When adsorbed Al(CH3)3 splitting into adsorbed Al(CH3)2 and CH3 on θ-CuAl2(101) (Al/Cu-terminated) is calculated with r2SCAN+rVV10//rev-vdW-DF2 (remark: the same calculation in rev-vdW-DF2 missed its lab check; it probably has a faster way to split), the activation barrier from the adsorbed reactant is 0.01 eV and the energy of the transition state relative to the gas-phase reactant is -1.07 eV. When the reaction Rh(hfac)(CO)2* → Rh(CO)2* + hfac* on Rh(111) precovered with 2.5 I per nm² (1.57 nm² cell, hfac: hexafluoroacetylacetonate) is calculated with optB88-vdW//rev-vdW-DF2 (remark: the same calculation in rev-vdW-DF2 missed its lab check on clean surfaces' barriers; the barrier may be too high, as the path starts above the reactants' lowest state), the activation barrier from the adsorbed reactant is 1.02 eV and the energy of the transition state relative to the gas-phase reactant is -2.34 eV. When the reaction Hf(NH2)F4* → HfF4* + NH2* on Hf/N-terminated HfN(100) is calculated with r2SCAN+rVV10//rev-vdW-DF2 (remark: the same calculation in rev-vdW-DF2 missed its lab check), the activation barrier from the adsorbed reactant is 1.43 eV. We ran optB88-vdW//rev-vdW-DF2 on the reaction Al(CH3)(Cp)* → Al(CH3)* + (Cp)* on Al/Cu-terminated η2-CuAl(001) (axes b < c < a) (remark: the same calculation in rev-vdW-DF2 missed its lab check; the saddle has no imaginary mode on a rigid slab) and found that its activation barrier from the adsorbed reactant is 0.08 eV. When the reaction HCHO* → CH2* + O* on Mo(110) with 1.1 toluene per nm² preadsorbed (surface cell area 1.75 nm²) is calculated with r2SCAN+rVV10//rev-vdW-DF2 (remark: the same calculation in rev-vdW-DF2 missed its lab check on clean surfaces' barriers), the activation barrier from the adsorbed reactant is 0.45 eV and the reverse activation barrier from the separately adsorbed products is 2.11 eV. When the splitting of surface-bound N2O into surface-bound N2 and O on the iridium (111) surface already carrying 1.9 cyclopentadienyl ligands per square nanometer (surface cell area 1.61 nm²) is calculated with RPBE//rev-vdW-DF2 (remark: the layer rearranges into a lower form than its reference; the layer has a lower arrangement that the search missed; counts from the reactant's rearranged layer; the top may be too high, as its layer is in a higher form than the reactant's; the reactant is unbound in this method, so this means little), the activation barrier from the adsorbed reactant is 0.01 eV. We ran RPBE//rev-vdW-DF2 on *Ru(CH2CHCH2)2 → *Ru(CH2CHCH2)(CH2CCH2) + *H over Ru(0001) and found that its activation barrier from the adsorbed reactant is 0.35 eV. When the dissociation of Si(CH3)(OC(CH3)(CHC(CH3)(O)))* into SiOC(CH3)(CHC(CH3)(O))* and CH3* on the Pt(111) surface is calculated with optB88-vdW//rev-vdW-DF2 (remark: the same calculation in rev-vdW-DF2 missed its lab check; the barrier may be too low, as DFT didn't follow the whole path), the activation barrier from the adsorbed reactant is 1.48 eV. When the reaction Al(CH3)ClI* → Al(CH3)I* + Cl* on Al-terminated D023-ZrAl3(110) is calculated with optB88-vdW//rev-vdW-DF2 (remark: the same calculation in rev-vdW-DF2 missed its lab check), the activation barrier from the adsorbed reactant is 0.11 eV and the energy of the transition state relative to the gas-phase reactant is -1.88 eV. When the reaction Al(Me-amd)Cl2* → AlCl2* + Me-amd* on Al-terminated Ni2Al3(10-11) (Me-amd: N,N'-dimethylacetamidinate) is calculated with optB88-vdW//rev-vdW-DF2 (remark: the same calculation in rev-vdW-DF2 missed its lab check; the barrier may be far too high, as the path may not begin at the reactant's lowest pose), the activation barrier from the adsorbed reactant is 0.61 eV and the energy of the transition state relative to the gas-phase reactant is -2.24 eV. When the reaction cyclo[CH2CH2CH2CHCHCH]* → chd* + H* on Si/Ti-terminated C54-TiSi2(131) (axes a < b < c) (chd: 1,3-cyclohexadiene) is calculated with r2SCAN+rVV10//rev-vdW-DF2 (remark: the same calculation in rev-vdW-DF2 missed its lab check), the activation barrier from the adsorbed reactant is 0.40 eV. We ran optB88-vdW//rev-vdW-DF2 on breakdown of SiH3SiH already adsorbed on Si/Ti-terminated Ti5Si3(0001) into SiH3* and SiH* (remark: the same calculation in rev-vdW-DF2 missed its lab check; the program warned about an electronic state; an earlier saddle may be higher) and found that its activation barrier from the adsorbed reactant is 0.32 eV. When the reaction Ru(tmm)(CO)3* → Ru(tmm)(CO)2* + CO* on Al-terminated RuAl(100) precovered with 1.9 tmm per nm² (1.61 nm² cell, tmm: trimethylenemethane) is calculated with rev-vdW-DF2 (remark: this method missed its lab check on clean surfaces' barriers), the activation barrier from the adsorbed reactant is 0.28 eV and the energy of the transition state relative to the gas-phase reactant is -1.30 eV. When the elementary step SiF3N(CH3)2* → SiF2N(CH3)2* + F* at the Co/Si-terminated (110) surface of CoSi2 is calculated with optB88-vdW//rev-vdW-DF2 (remark: the same calculation in rev-vdW-DF2 missed its lab check; the saddle is mainly another motion than the bond's breaking), the activation barrier from the adsorbed reactant is 0.63 eV and the energy of the transition state relative to the gas-phase reactant is -0.06 eV. We ran RPBE//rev-vdW-DF2 on the reaction Ti(N(CH3)2)2Cl2* → Ti(CH3NCH2)(N(CH3)2)Cl2* + H* on Al-terminated γ-TiAl(110) precovered with 6.6 H per nm² (surface cell area 1.37 nm²) (remark: the layer rearranges into a lower form than its reference; the layer has a lower arrangement that the search missed; counts from the reactant's rearranged layer; the top may be too high, as its layer is in a higher form than the reactant's) and found that its activation barrier from the adsorbed reactant is 1.76 eV. When the reaction TiO(CH3CH(CH3)O)* → Ti(CH3CH(CH3)O)* + O* on N/Ti-terminated TiN(100) is calculated with RPBE//rev-vdW-DF2, the activation barrier from the adsorbed reactant is 2.40 eV.